crystal, symmetry, case, theory, remark, energy measured from that of the C2/m ordering with an unlike-pair fraction of 50% [meV atom⁻¹]
Zr3CN2, "C2/m, no. 12", ordered C2/m structure with 56% unlike-atom pairs, rSCAN, doubtful: it includes the strain energy of another functional's geometry, 1.096
Pt3S2Se4, "C2/m, no. 12", ordered C2/m structure with 39% unlike-atom pairs, PBE+D3(BJ), -, -3.139